Calculated properties

| crystal | case | functional | remark | result |
|---|---|---|---|---|
| bare amorphous InGaZnO₄ substrate | surface O atom (bonded to Ga, and to C of the adsorbate; 0.1 Å above the adsorbate-free surface's top heavy atom) beside intact adsorbed hexafluorobutadiene, coverage 0.86 per nm² | HSE06 ΔSCF on r2SCAN+rVV10 geometries | its lab check passed, but had no case like this; one small patch, and a learned potential made the glass; a bond of the surface opens | core-level O 1s binding energy (from the vacuum level of the adsorbate-free surface, calibrated to one measured line) 537.85 eV; core-level O 1s binding-energy shift (relative to the substrate's own line) 1.80 eV |
| clean anatase-TiO₂(101) slab | O atom (bonded to Mo) of intact adsorbed MoO2Cl2, coverage 0.86 per nm² | PBEsol ΔSCF on r2SCAN+rVV10 geometries | its lab check passed, but had no case like this; partly dissociated, with a bond stretched by over 18% | core-level O 1s binding energy (from the vacuum level of the adsorbate-free surface, calibrated to one measured line) 536.68 eV; core-level O 1s binding-energy shift (relative to the substrate's own line) 1.01 eV |
| fluorinated α-Al2O3(0001), with 5.1 terminal F and 5.1 bridging F per nm² | surface O atom (bonded to 3 Al; 2.4 Å below the surface's top heavy atom; one of 14 alike) | PBEsol ΔSCF on r2SCAN+rVV10 geometries | its lab check passed, but had no case like this | core-level O 1s binding energy (from the vacuum level, calibrated to one measured line) 539.16 eV; core-level O 1s binding-energy shift (relative to the substrate's own line) -0.28 eV |
| hydroxylated wurtzite ZnO(0001) (5.6 bridging OH/nm²) | surface O atom (bonded to H and 2 Zn; accepting an H bond from O; 0.2 Å above the adsorbate-free surface's top heavy atom) beside reacted H2S (split into SH (on Zn) and H (on O)), coverage 0.92 per nm² | PBEsol ΔSCF on r2SCAN+rVV10 geometries | its lab check passed, but had no case like this; the slab has an unscreened polarization field; the slab's own field lowers the top's lines by roughly 0.2 eV against the substrate's; other products may be lower | core-level O 1s binding energy (from the vacuum level of the adsorbate-free surface, calibrated to one measured line) 534.84 eV; core-level O 1s binding-energy shift (relative to the substrate's own line) 1.31 eV |
| p(2×1)-O/Mo(110) (0.5 ML, threefold hollow) | surface O atom (bonded to 3 Mo, and to S of the adsorbate; 0.2 Å above the adsorbate-free surface's top heavy atom) beside reacted SF6 (split into F3S (on O) and 3 × F (on Mo)), coverage 0.89 per nm² | RPBE ΔSCF on r2SCAN+rVV10 geometries | its lab check passed, but had no case like this; other products may be lower | core-level O 1s binding energy (from the Fermi level, calibrated to one measured line) 531.21 eV |
| clean monoclinic HfO₂(-111) surface | surface O atom (bonded to 3 Hf, and to Hf of the adsorbate; 0.5 Å below the adsorbate-free surface's top heavy atom; one of 2 alike) beside the adsorbed product of the step Hf(NEtMe)4 → Hf(NEtMe)3* + NEtMe*, coverage 0.76 per nm² | PBEsol ΔSCF on r2SCAN+rVV10 geometries | its lab check passed, but had no case like this; the product may have lower forms | core-level O 1s binding energy (from the vacuum level of the adsorbate-free surface, calibrated to one measured line) 535.65 eV; core-level O 1s binding-energy shift (relative to the substrate's own line) 0.00 eV |
| α-cristobalite SiO₂(101) surface with 2.4 OSi(CH3)3 and 2.4 OH groups per nm² | O atom (in CO2; bonded to C) of reacted CO2 (turned into C2H3O2 (with CH3 from the slab, on Si)), coverage 0.61 per nm² | HSE06 ΔSCF on r2SCAN+rVV10 geometries | its lab check passed, but had no case like this; one of several forms of this termination; other products may be lower | core-level O 1s binding energy (from the vacuum level of the adsorbate-free surface, calibrated to one measured line) 537.08 eV; core-level O 1s binding-energy shift (relative to the substrate's own line) -0.14 eV |
| monoclinic HfO₂(010) sandwiched between TiN(001) electrodes with an excess of 3.7 O atoms/nm² | O atom (bonded to 1 Si at 1.67 Å and 2 Hf at 2.11 to 2.28 Å; bonded to the added Si; 2.0 Å into the monoclinic HfO2(010) from the electrode's outer plane) at Si on Ti's site (0.4 Å outside the electrode's outer plane) in a stack | LAK ΔSCF on r2SCAN geometries | atoms' shifts narrowly missed their lab check; one small model of the interface; the oxide's binding energies are probably too high | core-level O 1s binding energy (from the Fermi level, calibrated to one measured line) 531.56 eV |
| Ir(111)-(2×2)-O (θ = 1/4, fcc sites) | surface O atom (bonded to 3 Ir, and to Hf of the adsorbate; 0.1 Å above the adsorbate-free surface's top heavy atom) beside intact adsorbed HfCl4, coverage 0.98 per nm² | RPBE ΔSCF on r2SCAN+rVV10 geometries | its lab check passed, but had no case like this | core-level O 1s binding energy (from the Fermi level, calibrated to one measured line) 530.54 eV |
| AlN(10-10) with coadsorbed OH and H, one on each first-layer Al and N atom, respectively | surface O atom (bonded to Al, and to Hf of the adsorbate; accepting an H bond from N; level with the adsorbate-free surface's top heavy atom) beside the adsorbed product of the step O-H* + Hf(NMe2)4 → O-Hf(NMe2)3* + HNMe2, coverage 1.08 per nm² | r2SCAN ΔSCF on r2SCAN+rVV10 geometries | its lab check passed, but had no case like this; the surface is metastable, as it has a lower form; the product may have lower forms | core-level O 1s binding energy (from the vacuum level of the adsorbate-free surface, calibrated to one measured line) 534.49 eV |
| Ru(0001), with a quarter layer of O in hcp hollows (2×2) | O atom (in Cl3MoO; bonded to Mo) of reacted MoOCl4 (split into Cl3MoO (on O and Ru) and Cl (on Ru)), coverage 0.99 per nm² | r2SCAN ΔSCF on r2SCAN+rVV10 geometries | its lab check passed, but had no case like this; other products may be lower | core-level O 1s binding energy (from the Fermi level, calibrated to one measured line) 530.11 eV |
| fluorinated MgO(111), with 13.1 bridging F per nm² | - | PBEsol ΔSCF on r2SCAN+rVV10 geometries | its lab check passed, but had no case like this | core-level O 1s binding energy (interior line, about 3 Å deep, from the vacuum level, calibrated to one measured line) 536.72 eV |